Calculated properties

When GdCo5 (P6/mmm) is calculated with WC (remark: not the ground state), the density of electronic states g(E) within roughly 0.4 eV on either side of the Fermi level is 1.502 states/eV per atom, the spin polarization near EF is -63.48 % and the maximum atom-resolved spin moment is 6.774 μ_B.
We ran PBEsol on a neutral Au vacancy in Au2Pb (Fd-3m) (24-atom cell, Pb-rich) and found that its formation energy E_f is 0.66 eV.
When the point defect Ni_Si in alpha-WSi2 (-3.6% equibiaxial strain parallel to (001), Ni doping level 5.56%) is calculated with PBEsol, the density of electronic states g(E) within roughly 0.4 eV on either side of the Fermi level is 0.290 states/eV per atom.
When WC-type NbN is calculated with r2SCAN+rVV10, the density of electronic states g(E) within roughly 0.4 eV on either side of the Fermi level is 0.104 states/eV per atom.
We ran PBE on YSc2Sb3 (Immm) and found that its density of electronic states g(E) within roughly 0.4 eV on either side of the Fermi level is 0.199 states/eV per atom, its Drude ħω_p (rms average over x, y and z) is 2.711 eV, its ρ × λ (directional average) is 45.42 10⁻¹⁶ Ω m² and its mixing energy relative to YSb and ScSb in the Fm-3m structure is 15.79 meV atom⁻¹.
When the neutral point defect P_B in GaBPAs (P3m1) (36-atom simulation cell) is calculated with r2SCAN, the density of electronic states g(E) within roughly 0.4 eV on either side of the Fermi level is 0.080 states/eV per atom.
When the (100) HfSnO4 surface (Cmmm) (film thickness 16.9 Å) is calculated with r2SCAN, the E_vac − E_CBM is 5.73 eV.
We ran PBEsol on the neutral point defect V_W in WRe2 (P-3m1) (24-atom simulation cell) and found that its average outward movement of the atoms coordinating the defect site is -0.035 Å and its greatest distance moved by any host atom is 0.582 Å.